{"compound": "Li2CuBrCl2", "space_group": "Cmc21", "method": "r2SCAN", "distance between the nearest copper and chlorine atoms [Å]": 2.33, "distance between the nearest lithium and chlorine atoms [Å]": 2.37, "distance between the nearest copper and bromine atoms [Å]": 2.45}
{"compound": "Sc₈Fe₂Pd", "space_group": "#12", "method": "r2SCAN", "distance between the nearest scandium and palladium atoms [Å]": 2.63, "distance between the nearest scandium and iron atoms [Å]": 2.64}